Calculated properties

When the cuprite cuprous oxide (111) surface (d_slab = 4.9 Å) is calculated with DFT (PBEsol), the mean nearest-neighbor separation is 1.823 Å, the film thickness (nucleus to nucleus) is 3.925 Å and the shortest interatomic contact is 1.803 Å.

When the D022-TiGa₃ (100) surface (d_slab = 5.7 Å) is calculated with DFT (PBE), the mean nearest-neighbor separation is 2.709 Å, the film thickness (nucleus to nucleus) is 3.957 Å and the shortest interatomic contact is 2.658 Å.

We ran PBE+D3(BJ) on a 2D sheet of Bi₂SSe₂ (space group R3̄m) (2 ML) and found that its mean nearest-neighbor separation is 2.874 Å, its vertical distance between the top and bottom atoms is 16.25 Å and its average layer-to-layer distance is 9.413 Å.

When the Bi₂Sb₂Se₃Te₃ (010) surface (space group Cm) (d_slab = 6.3 Å) is calculated with DFT (PBE), the mean nearest-neighbor separation is 2.743 Å, the film thickness (nucleus to nucleus) is 4.377 Å and the shortest interatomic contact is 2.478 Å.

We ran DFT (PBEsol) on the (10-10) surface of AgLiCl2 (space group R-3m) (6.5 Å film) and found that its mean nearest-neighbor separation is 2.371 Å, its film thickness (nucleus to nucleus) is 6.215 Å and its shortest interatomic contact is 2.237 Å.

When the Co₂InSb (100) surface (space group P2₁) (d_slab = 9.9 Å) is calculated with DFT (PBEsol), the mean nearest-neighbor separation is 2.502 Å, the film thickness (nucleus to nucleus) is 10.07 Å and the shortest interatomic contact is 2.361 Å.

We ran DFT (PBE) on the BiAlO₃ (001) surface (space group C2/m) (d_slab = 13.5 Å) and found that its mean nearest-neighbor separation is 1.989 Å, its film thickness (nucleus to nucleus) is 11.04 Å and its shortest interatomic contact is 1.883 Å.

When the (11-20) surface of BaTl2 (space group P63/mmc) (7.9 Å film) is calculated with DFT (PBEsol), the mean nearest-neighbor separation is 3.306 Å, the film thickness (nucleus to nucleus) is 5.521 Å and the shortest interatomic contact is 3.142 Å.

When the (10-10) surface of Ti2CN (space group P-3m1) (10.4 Å film) is calculated with DFT (PBE), the mean nearest-neighbor separation is 2.098 Å, the film thickness (nucleus to nucleus) is 8.956 Å and the shortest interatomic contact is 2.050 Å.

We ran DFT (PBE) on the rutile hafnium oxide (100) surface (d_slab = 12.1 Å) and found that its mean nearest-neighbor separation is 2.042 Å, its film thickness (nucleus to nucleus) is 11.76 Å and its shortest interatomic contact is 1.995 Å.

We ran PBE+D3(BJ) on a 2D sheet of In₂SeS (space group P3̄m1) (3 ML) and found that its mean nearest-neighbor separation is 2.598 Å, its vertical distance between the top and bottom atoms is 21.72 Å and its average layer-to-layer distance is 8.223 Å.

We ran DFT (PBEsol) on the (010) surface of SnSi2CGe2 (space group Imm2) (3.8 Å film) and found that its mean nearest-neighbor separation is 2.276 Å, its film thickness (nucleus to nucleus) is 2.983 Å and its shortest interatomic contact is 1.934 Å.

When the (100) surface of La2Rh2Cd (space group P4/mbm) (3.8 Å film) is calculated with DFT (PBEsol), the mean nearest-neighbor separation is 2.616 Å, the film thickness (nucleus to nucleus) is 2.618 Å and the shortest interatomic contact is 2.609 Å.

When the (010) surface of YScIn2N4 (space group C2/m) (6.7 Å film) is calculated with DFT (PBEsol), the mean nearest-neighbor separation is 2.152 Å, the film thickness (nucleus to nucleus) is 5.274 Å and the shortest interatomic contact is 2.079 Å.

When the TaW₂Mo₂ (110) surface (space group I4/mmm) (d_slab = 6.8 Å) is calculated with DFT (PBE), the mean nearest-neighbor separation is 2.681 Å, the film thickness (nucleus to nucleus) is 4.580 Å and the shortest interatomic contact is 2.652 Å.

We ran DFT (PBE) on a (001) film of Ta2VC3 (about 14 Å thick ({110} on the underlying cubic axes), with Mo for the outermost Ta) and found that its mean nearest-neighbor separation is 2.124 Å, its vertical distance between the top and bottom atoms is 12.35 Å and its distance from a substituent to the closest unsubstituted atom of the slab is 2.018 Å.

We ran DFT (PBEsol) on a thin film exposing the (100) face of BaIn₄ (approx. thickness 7 Å, Al instead of the outermost In) and found that its mean nearest-neighbor separation is 2.979 Å, its vertical distance between the top and bottom atoms is 4.876 Å and its distance from a substituent to the closest unsubstituted atom of the slab is 2.793 Å.

When the PdPb₂ (101) surface (space group I4/mcm) (d_slab = 8.9 Å) is calculated with DFT (PBEsol), the mean nearest-neighbor separation is 2.831 Å, the film thickness (nucleus to nucleus) is 7.237 Å and the shortest interatomic contact is 2.744 Å.

When a 2D sheet of In₆Te₂Se₃S (space group Cm) (thickness 1 layer) is calculated with PBE+D3(BJ), the mean nearest-neighbor separation is 2.660 Å, the vertical distance between the top and bottom atoms is 5.742 Å, the unit cell dimension a is 4.094 Å and the b-axis length is 21.13 Å.

We ran DFT (PBEsol) on the SnSi₃CGe₃ (010) surface (space group Cm) (d_slab = 11.4 Å) and found that its mean nearest-neighbor separation is 2.152 Å, its film thickness (nucleus to nucleus) is 9.650 Å and its shortest interatomic contact is 1.840 Å.

When a 2D sheet of HfTe₂ (hafnium ditelluride) (space group P3̄m1) (2 ML) is calculated with PBE+D3(BJ), the mean nearest-neighbor separation is 2.874 Å, the vertical distance between the top and bottom atoms is 10.21 Å and the average layer-to-layer distance is 6.610 Å.

When the Mg₃ZnO₄ (112̄0) surface (space group P3m1) (d_slab = 6.4 Å) is calculated with DFT-LDA, the mean nearest-neighbor separation is 1.895 Å, the film thickness (nucleus to nucleus) is 4.816 Å and the shortest interatomic contact is 1.844 Å.

When a 2D sheet of InS (indium monosulfide) (space group R3m) (thickness 1 layer) is calculated with PBE+D3(BJ), the mean nearest-neighbor separation is 2.533 Å, the vertical distance between the top and bottom atoms is 5.190 Å and the unit cell dimension a is 3.867 Å.

When the beta-tin (001) surface (space group I4₁/amd) (d_slab = 6.5 Å) is calculated with DFT (PBE), the mean nearest-neighbor separation is 2.962 Å, the film thickness (nucleus to nucleus) is 3.850 Å and the shortest interatomic contact is 2.962 Å.

When the Pt₂Al₃ (101̄0) surface (space group P3̄m1) (d_slab = 3.7 Å) is calculated with DFT (PBE), the mean nearest-neighbor separation is 2.482 Å, the film thickness (nucleus to nucleus) is 2.311 Å and the shortest interatomic contact is 2.460 Å.

We ran DFT-LDA on the (11-20) surface of ZnSiN2 (space group R3m) (4.5 Å film) and found that its mean nearest-neighbor separation is 1.731 Å, its film thickness (nucleus to nucleus) is 3.532 Å and its shortest interatomic contact is 1.632 Å.

When the (11-20) surface of Ga2TeSe (space group R-3m) (4.0 Å film) is calculated with DFT (PBEsol), the mean nearest-neighbor separation is 2.598 Å, the film thickness (nucleus to nucleus) is 2.821 Å and the shortest interatomic contact is 2.542 Å.

When a 2D sheet of BiSb₇Te₁₂ (space group R3m) (2 ML) is calculated with PBE+D3(BJ), the mean nearest-neighbor separation is 3.017 Å, the vertical distance between the top and bottom atoms is 17.46 Å and the average layer-to-layer distance is 10.05 Å.

When the fcc cobalt (001) surface (d_slab = 14.0 Å) is calculated with DFT (PBEsol), the mean nearest-neighbor separation is 2.418 Å, the film thickness (nucleus to nucleus) is 11.99 Å and the shortest interatomic contact is 2.399 Å.

We ran r2SCAN+D3(BJ) on a 2D sheet of InGa₂Se₃ (space group Cm) (thickness 1 layer) and found that its mean nearest-neighbor separation is 2.500 Å, its vertical distance between the top and bottom atoms is 5.172 Å, its unit cell dimension a is 3.833 Å and its b-axis length is 19.94 Å.

When the WGeSi (110) surface (space group I4mm) (d_slab = 4.6 Å) is calculated with DFT (PBE), the mean nearest-neighbor separation is 2.538 Å, the film thickness (nucleus to nucleus) is 3.050 Å and the shortest interatomic contact is 2.483 Å.

We ran PBE+D3(BJ) on a 2D sheet of HfZrS₃Te (space group Cm) (2 ML) and found that its mean nearest-neighbor separation is 2.589 Å, its vertical distance between the top and bottom atoms is 9.532 Å and its average layer-to-layer distance is 6.169 Å.